Computed values

Formula & Symmetry & Method & Remark & E − E(P4/mmm ordering) [meV/atom] \\
\hline
CaMgO2 & Fd-3m & r2SCAN+D4 & doubtful: it includes the strain energy of another functional's geometry & -86.43 \\
ZrNbN2 & R-3m & GGA-PBEsol & doubtful & -25.74 \\